DFT results

crystal	case	functional	remark	result
methylated a-SiO2 slab modeling SiOCH, bearing 2.8 Si-CH3 groups and 1.4 OH groups per nm²	full inhibitor layer of chlorotrimethylsilane (bound by SiMe3Cl + H* → SiC3H9* + HCl), 1.45 nm² slab cell, inhibitor loading 0.7 molecules/nm²	r²SCAN+rVV10	another form might fill its gaps; one patch of a glass that a learned potential made; the slab may have a lower form; this layer may not form	HOMO level of the slab relative to vacuum -7.04 eV; lowest unoccupied eigenvalue of the slab, aligned to the vacuum level -1.19 eV
H/Si(100), coverage 3.4 H nm⁻², adsorbed on the clean p(2×2) buckled-dimer reconstruction	simulation cell with a 1.18 nm² cross-section parallel to the surface	r²SCAN+rVV10	this method missed its lab check on level shifts	slab VBM vs. vacuum -5.16 eV; slab EC relative to the vacuum level -4.43 eV